Task: estimate the r²SCAN result for a Ga atom (bonded to 4 O at 1.81 to 1.85 Å) in InGaZnO$_{4}$ (amorphous, low density, 5.24 g/cm³) (melt-quench model no. 5, without defects) (remark: such values missed their lab check; a learned potential made the glass).
Answer: NQCC C_Q for Ga-71 12.8 MHz and η$_{Q}$ 0.68